GaAlP2 in P3m1, P3m1 order with 50% unlike pairs; GFN1-xTB (tight binding); energy relative to the P3m1 order with 38% unlike pairs -8.198 meV/atom
HfSSe in P3m1, No. 156, P3m1 order with 50% unlike pairs; PBE+D3(BJ); energy relative to the P3m1 order with 38% unlike pairs -2.789 meV/atom
Mg3Zn5O8 in P3m1, P3m1 order with 12% unlike pairs; rigid-ion Morse (force field); energy relative to the P3m1 order with 38% unlike pairs 0.247 meV/atom
ordered Ga0.375Al0.625N in P3m1, No. 156, P3m1 order with 25% unlike pairs; DFT-PBE (remark: doubtful: it includes the strain energy of another functional's geometry); energy relative to the P3m1 order with 38% unlike pairs 0.054 meV/atom
Zn2SSe in P3m1, P3m1 order with 25% unlike pairs; PET-OMat-S (machine-learned potential); energy relative to the P3m1 order with 38% unlike pairs -0.183 meV/atom
ordered Cd0.5Hg0.5Te in P3m1, No. 156, P3m1 order with 25% unlike pairs; DFT (LDA) (remark: doubtful: it includes the strain energy of another functional's geometry); energy relative to the P3m1 order with 38% unlike pairs -0.573 meV/atom